{"formula": "monoclinic hafnium oxide", "sg": "P21/c", "case": "Br-on-O substitution, on the O site with 3 Hf neighbours at a mean 2.08 Å, net spin 1 μB at charge +2 and 0 μB at charge +1", "xc": "r2SCAN + one-dimensional multiphonon theory with HSE06 coupling", "remark": "it has rearranged away from the named sites; one charge is never the lowest (negative U); the host also self-traps holes; from an extrapolated curve; such values missed their lab check badly, and real capture can be far faster", "hole trapping cross-section at 300 K, direct multiphonon mechanism, trap charge +1 before capture [cm²]": 5.5e-21}
{"formula": "monoclinic InAl7N8", "sg": "Cm", "case": "Ru-on-In substitution, an ordered alloy, with the pure elements as reservoirs", "xc": "DFT-HSE06", "remark": "a hybrid suits this metal reservoir poorly; not checked against measurements", "defect formation energy E^f for a mid-gap Fermi level [eV]": 2.07, "stable charge state q at midgap EF [e]": 1, "defect formation energy ΔHD,q (q = +2, EF = EV) [eV]": -1.03, "defect formation energy ΔHD,q (q = +1, EF = EV) [eV]": -0.20, "defect formation energy ΔHD,q (q = 0, EF = EV) [eV]": 2.64, "defect formation energy ΔHD,q (q = -1, EF = EV) [eV]": 6.00}
{"formula": "single Co adatom on Ru(0001) with Si in a quarter of its top layer", "xc": "r2SCAN+rVV10", "remark": "not checked against measurements; the slab's magnetism may be an artefact; the added element's arrangement is assumed", "hopping barrier along the easiest diffusion direction [eV]": 0.288, "exchange diffusion barrier with a surface atom [eV]": 0.907}
{"formula": "gaseous RhOI", "case": "name: iodooxorhodium", "xc": "CCSD(T)//ωB97X-D3(BJ)", "remark": "not checked against measurements; a ground state's spin is unsure", "adiabatic ionization energy [eV]": 9.13}
{"formula": "monoclinic YAl3N4", "sg": "Cm", "case": "Mo-on-Y substitution, an ordered alloy", "xc": "DFT-r2SCAN", "remark": "this charge state isn't settled", "QTAIM charge of the Mo atom with the defect in the 0 charge state [e]": 1.41}
{"formula": "amorphous GaZnO_x (Ga/Zn = 5/1)", "case": "O atom (bonded to 2 Ga and 1 Zn; 3.64 Å from the defect) at an O vacancy (charge 0; the missing O was bonded to 2 Ga and 1 Zn; nearest metals Ga at 1.6 Å, Ga at 1.8 Å, Zn at 2.5 Å, Ga at 3.0 Å and Ga at 3.3 Å)", "xc": "DFT-r2SCAN", "remark": "such values missed their lab check; a learned potential made the glass", "C_Q (e²qQ/h) of ¹⁷O [MHz]": 5.47, "η (EFG)": 0.35}
{"formula": "cubic yttrium oxide", "case": "vacant O site paired with a vacant Y site, in its lowest form at each charge", "xc": "DD-r2SCAN", "remark": "not checked against measurements", "relaxation volume (charge state -1, electron reservoir at the VBM) [Å3]": 7.1, "relaxation volume of the defect with charge -1, electron chemical potential at the CBM [Å3]": 2.4, "lower bound over defect orientations of the formation energy change per unit tensile biaxial strain in the (001) plane, charge -1, Fermi level at VBM [meV/%]": -95, "maximum dE_f/dε over defect orientations for biaxial tensile strain in the (001) plane, q = -1, EF at the VBM [meV/%]": -52, "strain derivative of the defect formation energy for uniaxial stress along [110] (tensile strain positive), charge state -1, EF at the VBM, minimum over defect orientations [meV/%]": -75, "formation energy change per unit tensile strain under [110] uniaxial stress, highest value over orientations, q = -1, EF at the valence band maximum [meV/%]": 33}
{"formula": "4-layer WSe2 with mixed 3R/2H stacking (AbA BcB CbC AcA)", "case": "sites lettered from the bottom, anions in capitals", "xc": "optB86b-vdW", "remark": "not checked against measurements", "difference in mean electrostatic potential at the atomic sites (layer 2 minus layer 1, counted from the bottom) [mV]": -40.2, "difference in mean electrostatic potential at the atomic sites (layer 3 minus layer 2, counted from the bottom) [mV]": 0.0, "difference in mean electrostatic potential at the atomic sites (layer 4 minus layer 3, counted from the bottom) [mV]": 40.2}
{"formula": "IL-type (ilmenite) SmScO3", "case": "stress-free, space group R-3", "xc": "HSE06 on r2SCAN+rVV10 geometries", "remark": "not checked against measurements; the ilmenite-type cell's phonons weren't tested; 4f levels left out", "calculated energy band gap [eV]": 5.81}
{"formula": "zinc blende SiGe", "sg": "F-43m", "case": "B interstitial, an ordered alloy, charge 0, spin 1/2, about Cs symmetry, nucleus: Ge with 4 Si at 2.41 to 2.47 Å, 3.47 Å from the atom with the most spin", "xc": "PBEsol on HSE06 geometries", "remark": "this charge is never the stable one; the isotropic part lacks core polarization", "⁷³Ge Fermi contact hyperfine interaction [MHz]": -20.1, "⁷³Ge anisotropic hf coupling A_aniso (A∥ = A_iso + 2A_aniso) [MHz]": 0.26}
{"formula": "Ni5Ga3", "sg": "Cmmm", "case": "(101) top surface, current along [010], single crystal with fully diffuse surfaces, with the a axis shorter than b", "xc": "r2SCAN + a Boltzmann size-effect model", "remark": "not checked against measurements; its bulk resistivity comes from a calculation that missed its lab check", "resistivity at 295 K for a film thickness of 5 nm [μΩ·cm]": 32.6, "resistivity at 295 K for a film thickness of 10 nm [μΩ·cm]": 24.8, "resistivity at 295 K for a film thickness of 20 nm [μΩ·cm]": 20.5}
{"formula": "neutral Fe atom interacting with a neutral Os atom in vacuum", "case": "lowest electronic state found, relative to the separate atoms", "xc": "scalar-relativistic Hartree-Fock", "remark": "not checked against measurements", "interaction energy at a separation of 0.3 Å [eV]": 10795.6, "interaction energy at a separation of 0.35 Å [eV]": 7146.9, "interaction energy at a separation of 0.4 Å [eV]": 4829.9, "interaction energy at a separation of 0.45 Å [eV]": 3370.4, "interaction energy at a separation of 0.5 Å [eV]": 2418.9, "interaction energy at a separation of 0.6 Å [eV]": 1306.7}
{"formula": "gaseous EtCHO", "case": "name: propanal", "xc": "ωB97M-V//ωB97X-D3(BJ)", "O 2p contribution to the orbital from which the electron is removed in vertical ionisation [%]": 69, "C 2p contribution to the orbital from which the electron is removed in vertical ionisation [%]": 15, "H 1s contribution to the orbital from which the electron is removed in vertical ionisation [%]": 13, "root-mean-square radius of the orbital emptied on vertical ionisation [Å]": 1.4}
{"formula": "Al in place of Hf paired with a vacancy of O at the 180° domain wall on (110) in polar orthorhombic (Pca21) Hf0.5Zr0.5O2", "case": "with the tetragonal pattern reversed and the polar layers in register, cations ordered in planes that alternate along c, charge +1, defect at (0, 0, 0) and (0.25, -0.25, -0.25) of the non-polar parent's cell, 3-fold O site, one defect per 74 Å² of wall, wall moving with oxygen crossing the cation plane", "xc": "HSE06 on r2SCAN+rVV10 geometries", "remark": "not checked against measurements; depends on the cell's width", "pristine-wall migration barrier for the same area of wall [eV]": 0.283}
{"formula": "gas-phase addition of SiH4 to Nb((CH3)3CN)(N(CH3)2)3 to give Nb((CH3)3CNH)(N(CH3)2)3(SiH3) (with SiH4 as the second reactant)", "xc": "PBE0-D3(BJ)//ωB97X-D3(BJ)", "remark": "not checked against measurements", "ΔH of reaction at 298 K [kJ mol⁻¹]": 21.1}
{"formula": "4H-SiC", "sg": "P63mc", "case": "O on C's site next to P on Si's site, 4H polytype, charge +2, spin 1/2, on the hexagonal site of C and the quasi-cubic site of Si, about Cs symmetry, nucleus: Si with 4 C at 1.87 to 1.91 Å, 2.91 Å from the atom with the most spin", "xc": "r2SCAN on HSE06 geometries", "remark": "the isotropic part lacks core polarization", "isotropic part of the ²⁹Si hyperfine tensor [MHz]": -35.3, "A_dip(²⁹Si) (A∥ = A_iso + 2A_dip) [MHz]": -4.05}